{"compound": "low-density a-InGaZnO₄ model with ρ = 5.24 g·cm⁻³", "system": "In atom (neighbours O at 2.06, 2.07, 2.21 and 2.45 Å; H at 1.90 Å; nearest metal Zn at 2.80 Å; 1.9 Å from the defect) at an O vacancy holding one H (charge 0; as H on metal; the missing O was bonded to 1 In and 2 Zn; nearest metals Zn at 1.9 Å, In at 2.4 Å, Zn at 2.9 Å, Ga at 3.1 Å and Ga at 3.4 Å)", "method": "r2SCAN meta-GGA", "remark": "not checked against measurements; a learned potential made the glass; the structure isn't a minimum in HSE06; this method's Ga and In couplings were 30 to 70% too small in two measured radicals; the isotropic part lacks core polarization; this form is never the stable one in HSE06", "isotropic ¹¹⁵In HFCC [MHz]": 355, "¹¹⁵In A-tensor principal value (smallest by absolute value) [MHz]": 341, "¹¹⁵In hyperfine interaction along the principal axis of second-strongest coupling [MHz]": 343, "strongest principal hyperfine coupling to the indium-115 nucleus [MHz]": 383}